Task: estimate the B2GP-PLYP-D3(BJ)//ωB97X-D3(BJ) result for the gas-phase ion-pair formation e⁻ + RhCp(PF3) → Rh(PF3)⁺ + Cp⁻ + e⁻ (remark: not checked against measurements; a ground state's spin is unsure).
Answer: thermochemical reaction threshold ΔE(0 K) 9.25 eV

Task: estimate the ωB97M-V//ωB97X-D3(BJ) result for the gas-phase dissociative ionization e⁻ + RhCl(PF3) → RhCl⁺ + PF3 + 2 e⁻ (remark: not checked against measurements; a ground state's spin is unsure).
Answer: thermochemical reaction threshold ΔE(0 K) 10.66 eV

Task: estimate the B2GP-PLYP-D3(BJ)//ωB97X-D3(BJ) result for the ionizing electron–Ni(CO)(PH3) collision producing Ni(CO) + PH3⁺ + 2e in the gas phase (remark: not checked against measurements).
Answer: thermochemical reaction threshold ΔE(0 K) 11.38 eV

Q: What does PBE0-D3(BJ)//ωB97X-D3(BJ) give for gas-phase O⁺ formation via e⁻ + LuO → Lu + O⁺ + 2e⁻ (remark: not checked against measurements; includes a large, rough spin-orbit shift; an atom's spin-orbit lowering may be too small)?
A: The thermochemical reaction threshold ΔE(0 K) is 20.54 eV.

Q: What does r2SCAN-D4//ωB97X-D3(BJ) give for the reaction In(SH)3(g) + e⁻ → In(SH)2(g) + SH⁻(g) (remark: not checked against measurements)?
A: The thermochemical reaction threshold ΔE(0 K) is 0.73 eV.

Task: estimate the PBE0-D3(BJ)//ωB97X-D3(BJ) result for the gas-phase ion-pair formation e⁻ + RhMe(CO)3 → RhMe(CO)2⁻ + CO⁺ + e⁻ (remark: not checked against measurements).
Answer: thermochemical reaction threshold ΔE(0 K) 14.17 eV

Task: estimate the ωB97M-V//ωB97X-D3(BJ) result for the F-loss channel forming Zn(OH)⁻ in DEA to gaseous ZnF(OH) (remark: not checked against measurements).
Answer: thermochemical reaction threshold ΔE(0 K) 3.69 eV

Q: What does B2GP-PLYP-D3(BJ)//ωB97X-D3(BJ) give for the gas-phase dissociative ionization e⁻ + ZnH(OSiMe3) → Zn(OSiMe3) + H⁺ + 2 e⁻ (remark: not checked against measurements)?
A: The thermochemical reaction threshold ΔE(0 K) is 16.98 eV.

Task: estimate the B2GP-PLYP-D3(BJ)//ωB97X-D3(BJ) result for the gas-phase dissociative electron attachment e⁻ + dmbd → CH3C(CH2)C(CH)CH3 + H⁻ (parent molecule: 2,3-dimethyl-1,3-butadiene) (remark: not checked against measurements).
Answer: thermochemical reaction threshold ΔE(0 K) 4.21 eV

Q: What does ωB97M-V//ωB97X-D3(BJ) give for the InBr2⁺ + Cl + 2e⁻ channel in electron ionization of gaseous InClBr2 (remark: not checked against measurements)?
A: The thermochemical reaction threshold ΔE(0 K) is 11.46 eV.

Task: estimate the r2SCAN-D4//ωB97X-D3(BJ) result for the ionizing electron–AlCl(SH) collision in the gas phase that yields the AlCl cation, a neutral SH fragment and 2 free electrons (remark: not checked against measurements).
Answer: thermochemical reaction threshold ΔE(0 K) 11.27 eV

Q: What does CCSD(T)//ωB97X-D3(BJ) give for the gas-phase dissociative electron attachment e⁻ + Te(OH)(OMe) → Te(OMe)⁻ + OH (remark: not checked against measurements)?
A: The thermochemical reaction threshold ΔE(0 K) is 1.02 eV.